Simulation summary

formula  symmetry  system  method  elastic strain energy [meV per atom]  average in-plane stress (σxx + σyy)/2 (tensile > 0) [GPa]
monoclinic ZrWO5  Pm, No. 6  (100)-plane biaxial strain: -4.5%, cell clamped out of plane  PET-MAD-S 1.6 (machine-learned potential)  53.34  -14.36